Simulation summary

When monoclinic NiHf2Ge2 (C2/m) is calculated with HSE06, the calculated VBM–CBM gap is 0.00 eV.

When rhombohedral Ir3Zr2Sc2 (R-3m) is calculated with r2SCAN, the calculated VBM–CBM gap is 0.00 eV.

When pyrochlore Tc2Nd2O7 is calculated with HSE06 (remark: 4f levels left out), the calculated VBM–CBM gap is 2.83 eV.

When tetragonal IrInO4 (I41md) is calculated with HSE06, the calculated VBM–CBM gap is 1.13 eV.

We ran HSE06 on monoclinic Cs2Ga2O7B2 (P21/c) and found that its calculated VBM–CBM gap is 5.74 eV.

We ran HSE06 on C7H12O4 (P-1) and found that its calculated VBM–CBM gap is 5.58 eV.

We ran r2SCAN on Y6AgS4 (Cmcm) and found that its calculated VBM–CBM gap is 0.00 eV.

When orthorhombic Fe10HfY (Pmmm) is calculated with r2SCAN, the calculated VBM–CBM gap is 0.00 eV.